Simulation summary

HfZrTi2O8 (Pm), +0.8% biaxial strain in the (001) plane by DFT (PBEsol) => calculated band gap 3.23 eV